Computed values

PBEsol gives rhombohedral ScNbP2 (space group #166) a volume per atom of 16.7 A^3/atom.
HSE06+BSE predicts that tetragonal K2CdGeO4 (space group #82) has a n at 589 nm including e–h interaction of 1.905.
LDA gives monoclinic Cs2Cd2BrCl5 (space group #8) (in the Cs2Pb2BrCl5 lattice) a theoretical E_g^dir of 2.121 eV.
SevenNet-0+D3(BJ) (machine-learned potential) gives rhombohedral Rb3Al2GaBi3H3 (space group #146) (uniaxial strain ∥ [1-100]: +1%) a volume per atom of 28.7 A^3/atom.
PBEsol+DMFT predicts that cubic VRu2Si (space group #225) (at a pressure of 7.5 GPa) (remark: not the ground state) has a largest persistent d-electron local moment in the paramagnet of 0.688 μ_B, a max. d-shell μ_inst of 1.897 μ_B and a quasiparticle mass enhancement factor m*/m_b of 1.657.
PET-OMat-S (machine-learned potential) predicts that SrCr2F6 (space group P-31m) has a volume per atom of 15.8 A^3/atom.
r²SCAN predicts that cubic NiAl (space group #198) has a density of states within about 0.2 eV of the Fermi energy of 0.331 states/eV per atom.
HSE06 predicts that triclinic Sc8CoIr (space group #2) has a density of states within about 0.4 eV of the Fermi energy of 0.760 states/eV per atom and a frequency of the highest optical mode at Γ in the computed cell of 263.3 cm-1.
PBEsol predicts that tetragonal NbCoSi (space group #129) has an electron-phonon resistivity at 300 K of 23.4 μΩ cm.
r²SCAN gives monoclinic Na2LaBiS4 (space group #10) a frequency of the highest optical mode at Γ in the computed cell of 264.5 cm-1.
HSE06+D3(BJ) predicts that CdI2-type TiTe2 (sheared by +1.5% between the [1-100] and [11-20] axes) (remark: without LO-TO splitting) has a maximum zone-center phonon frequency (no LO-TO splitting) of 314 cm-1.
r²SCAN gives triclinic ZnCd3SSe2Te (space group #1) a volume per atom of 27.7 A^3/atom.